First-principles data

| formula | space group | functional | near-Fermi-level density of states (DOS, window half-width ≈ 0.4 eV) [states/eV per atom] | configurational energy (P-3m1 ordering taken as zero) [meV atom⁻¹] |
|---|---|---|---|---|
| ordered RuSi0.5Ge0.5 | No. 225 | PBEsol | 0.215 | 10.89 |